Formula & Symmetry & Case & Method & Computed band gap [eV] \\
\hline
rhombohedral InAlO$_{3}$ & R32 & +1.5% uniaxial strain along [0001] & PBEsol & 2.46 \\